Calculated properties

hybrid DFT (HSE06) predicts that V_C near SiO₂/4H-SiC on the polar (0001) and (000-1) faces (1.3 Å from the SiO₂/4H-SiC(0001) interface (Si face, interface 1), on the SiC side, site bonded to 4 Si) (remark: one site in one model; this method missed its lab check) has an isotropic Si-29 hyperfine coupling of the atom with the most spin (charge state -1) of -453.1 MHz. hybrid DFT (HSE06) gives near-interfacial V_O in an amorphous ZrO₂/SiO₂ bilayer, both layers amorphous (3.1 Å from interface 1 in a-SiO₂, coordinated by 2 Si) (remark: one site in one model; this method missed its lab check) an isotropic Si-29 hyperfine coupling of the atom with the most spin (charge state +1) of -1153.7 MHz. hybrid DFT (HSE06) predicts that a Si dangling bond (backed by two Si and one Ge) near the interface of SiO2 on Si0.75Ge0.25(110) strained to Si (0.9 Å into the Si0.75Ge0.25 from interface 2) (remark: one site in one model; this method missed its lab check) has an isotropic Si-29 hyperfine coupling of the atom with the most spin (charge state 0) of -243.6 MHz. hybrid DFT (HSE06) predicts that vacant O site near the junction of SiO₂ with the (001) surface of Si (3.1 Å from interface 2 in a-SiO₂, coordinated by 2 Si) (remark: one site in one model; this method missed its lab check) has an isotropic Si-29 hyperfine coupling of the atom with the most spin (charge state +1) of -1247.4 MHz. hybrid DFT (HSE06) gives a Si DB with three Si nearest neighbours near the interface of Si(001)/SiO₂/HfO₂:La (0.7 Å below the upper SiO₂/Si(001) interface (interface 1), in the Si) (remark: one site in one model; this method missed its lab check) an isotropic Si-29 hyperfine coupling of the atom with the most spin (charge state 0) of -271.5 MHz. hybrid DFT (HSE06) predicts that near-interface trivalent silicon (two Si back bonds, one O back bond), HfO₂ on Si(001) (depth 0.6 Å in the Si, lower (001) face against HfO₂, interface 2) (remark: one site in one model; this method missed its lab check) has an isotropic Si-29 hyperfine coupling of the atom with the most spin (charge state 0) of -408.9 MHz. hybrid DFT (HSE06) predicts that an O vacancy in the near-interface region of crystalline monoclinic HfO₂(001) on amorphous SiO₂ (3.4 Å from interface 1 in a-SiO₂, coordinated by 2 Si) (remark: one site in one model; this method missed its lab check) has an isotropic Si-29 hyperfine coupling of the atom with the most spin (charge state -1) of -1064.4 MHz. hybrid DFT (HSE06) gives interstitial H in the Si₄O₅N₂/Si(001) interface region (bonded to 2 Si (charge +1) or 1 Si (charge -1), 5.5 Å into Si from interface 1) (remark: one site in one model; this method missed its lab check) an isotropic Si-29 hyperfine coupling of the atom with the most spin (charge state 0) of -156.3 MHz. hybrid DFT (HSE06) predicts that a missing Si atom close to the Si₃N₄/Si(001) heterointerface (5.5 Å deep on the Si side of interface 2, 4 Si bonds at the site) (remark: one site in one model; this method missed its lab check) has an isotropic Si-29 hyperfine coupling of the atom with the most spin (charge state -1) of -464.9 MHz. hybrid DFT (HSE06) gives a Si vacancy near the interface of pseudomorphic Si0.75Ge0.25 on Si(001) (3.4 Å into the Si from interface 1, at a site bonded to 4 Si) (remark: one site in one model; this method missed its lab check) an isotropic Si-29 hyperfine coupling of the atom with the most spin (charge state -1) of -358.8 MHz. hybrid DFT (HSE06) gives an N vacancy near the Si₃N₄/Al₀.₂₅Ga₀.₇₅N interface, polar faces of Al₀.₂₅Ga₀.₇₅N (interface 2 between Al₀.₂₅Ga₀.₇₅N (N face, (000-1)) and amorphous Si₃N₄, 5.3 Å into the Si₃N₄, 3 Si nearest neighbours) (remark: one site in one model; this method missed its lab check) an isotropic Si-29 hyperfine coupling of the atom with the most spin (charge state +2) of -832.9 MHz. hybrid DFT (HSE06) predicts that an O vacancy near the interface of Hf0.5Zr0.5O2/SiO2 on Si(001) (2.2 Å into the amorphous SiO2 from interface 1, the upper (001) face of Si against SiO2, at a site bonded to 2 Si) (remark: one site in one model; this method missed its lab check) has an isotropic Si-29 hyperfine coupling of the atom with the most spin (charge state +1) of -1263.9 MHz. hybrid DFT (HSE06) gives threefold-coordinated Si atom bonded to two Si and one O, close to the interface of ZrO₂/SiO₂ on Si(001) (depth 0.5 Å in the Si, lower (001) face against SiO₂, interface 4) (remark: one site in one model; this method missed its lab check) an isotropic Si-29 hyperfine coupling of the atom with the most spin (charge state 0) of -443.5 MHz. hybrid DFT (HSE06) gives substitutional As at a Si dangling-bond site back-bonded to three N atoms near the SiO₂/Si₃N₄ interface (2.0 Å into the a-Si₃N₄ from interface 1) (remark: one site in one model; this method missed its lab check) an isotropic Si-29 hyperfine coupling of the atom with the most spin (charge state -1) of -944.9 MHz.